DFT results

SrLaNO (#160) | GGA-PBEsol | formation enthalpy: -2.10 eV atom⁻¹
ZrRhCuSn (#216) | r²SCAN | formation enthalpy: -0.57 eV atom⁻¹